tetragonal LaRu2Si2N (I4/mmm) by DFT (PBEsol) -> ΔE_f -0.95 eV atom⁻¹
tetragonal Mo2RuIr5Al4 (I4/mmm), +0.8% uniaxial strain along [100] by DFT (r2SCAN) -> unit cell dimension c 19.79 Å, mass per unit volume 13.61 g cm⁻³, mean nearest-neighbour distance 2.588 Å, min. Al–1NN distance 2.538 Å, distance from Al to its farthest first-shell neighbor 3.024 Å, average strain perpendicular to the loading direction -0.215 %
monoclinic AuAsO2 (P2_1/m) by DFT (PBEsol) -> min. Au–1NN distance 2.042 Å, distance from Au to its farthest first-shell neighbor 2.061 Å
tetragonal Mg2Zr2Cd (I4/mmm), on the lattice of Mg2Zr2Zn by DFT (PBEsol) (remark: without LO-TO splitting) -> highest Γ-point phonon frequency 296 cm⁻¹
beta-Ga2Se3 (Cc) by DFT (r2SCAN) (remark: without LO-TO splitting) -> highest Γ-point phonon frequency 284 cm⁻¹
MgRhZnGa (F-43m) by optB88-vdW -> ΔE_f -0.35 eV atom⁻¹
NbSnS2Se2 (P-6m2), at 0.5 GPa by HSE06+D3(BJ) (remark: without LO-TO splitting) -> highest Γ-point phonon frequency 385 cm⁻¹
cristobalite-type AlPO4 (I-4), -3% biaxial strain in the (001) plane by HSE06+BSE -> E_b (lowest direct exciton) 1.518 eV, refractive index at 589 nm including excitonic effects 1.563; vs measured: unstrained AlPO4 (cristobalite type): refractive index 1.465 (at 589 nm)
tetragonal YZrZn2 (P4/mmm) by SevenNet-0 (machine-learned potential) -> ΔE_f -0.27 eV atom⁻¹
cubic ordered Mg0.5Zn0.5Y (Fm-3m) by DFT (PBEsol) -> ΔE_f -0.19 eV atom⁻¹
TiPd7 (I4/mmm), +2.4% biaxial strain in the (100) plane by vdW-DF2 -> density of states within about 0.2 eV of the Fermi energy 0.861 states/eV per atom, E_strained − E_unstrained 6.246 meV atom⁻¹, half-trace of the in-plane stress tensor (compression negative) 2.538 GPa
HgZnCdSe3 (Cc), +1% uniaxial strain along [010] by PET-OMat-S (machine-learned potential) -> E_strained − E_unstrained 0.476 meV atom⁻¹, uniaxial tensile stress (negative in compression) 0.529 GPa